{"formula": "Y₃MgRhIr₂Sn₂", "sg": "#38", "xc": "DFT-r2SCAN", "intensity reflection coefficient at 450 nm [%]": 51, "intensity reflection coefficient at 550 nm [%]": 48, "intensity reflection coefficient at 633 nm [%]": 48, "intensity reflection coefficient at 650 nm [%]": 50}
{"formula": "ZrRhGa", "sg": "#189", "xc": "DFT-r2SCAN", "intensity reflection coefficient at 450 nm [%]": 53, "intensity reflection coefficient at 550 nm [%]": 54, "intensity reflection coefficient at 633 nm [%]": 50, "intensity reflection coefficient at 650 nm [%]": 49}
{"formula": "Au5ZnSb", "sg": "P4/mmm", "xc": "DFT-r2SCAN", "intensity reflection coefficient at 450 nm [%]": 67, "intensity reflection coefficient at 550 nm [%]": 72, "intensity reflection coefficient at 633 nm [%]": 76, "intensity reflection coefficient at 650 nm [%]": 77}
{"formula": "VWRhIr", "sg": "#119", "xc": "DFT-r2SCAN", "intensity reflection coefficient at 450 nm [%]": 60, "intensity reflection coefficient at 550 nm [%]": 63, "intensity reflection coefficient at 633 nm [%]": 61, "intensity reflection coefficient at 650 nm [%]": 61}